Simulation summary

We ran HSE on osmium incorporated on the gallium sublattice (Os_Ga) in GaP (charge 0, spin 1/2, about C3v symmetry, nucleus: Os with 4 P at 2.27 to 2.30 Å, part of the defect and with the most spin) (remark: transition-metal guests' couplings missed their lab check; much of the isotropic part may be the PAW potential's error; the PAW potential made test molecules' isotropic parts too large; the orbital term is left out, and may be large; the isotropic part lacks core polarization; in a test radical the isotropic part was over 25% off the all-electron value) and found that its isotropic part of the ¹⁸⁹Os hyperfine tensor is -106 MHz.
We ran DD-PBE0 on HSE06 geometries on osmium incorporated on the zirconium sublattice (Os_Zr) in baddeleyite (ZrO2) (charge 0, spin 1, about C1 symmetry, nucleus: Os with 6 O at 1.92 to 2.15 Å, part of the defect and with the most spin) (remark: transition-metal guests' couplings missed their lab check; much of the isotropic part may be the PAW potential's error; the PAW potential made test molecules' isotropic parts too large; the orbital term is left out, and may be large; the isotropic part lacks core polarization) and found that its isotropic part of the ¹⁸⁹Os hyperfine tensor is -333 MHz.
When osmium incorporated on the aluminum sublattice (Os_Al) in AlN (charge -2, spin 3/2, about C3v symmetry, nucleus: Os with 4 N at 2.10 to 2.21 Å, part of the defect and with the most spin) is calculated with DD-PBE0 on HSE06 geometries (remark: transition-metal guests' couplings missed their lab check; much of the isotropic part may be the PAW potential's error; the PAW potential made test molecules' isotropic parts too large; the orbital term is left out, and may be large; the isotropic part lacks core polarization), the isotropic part of the ¹⁸⁹Os hyperfine tensor is -40.3 MHz.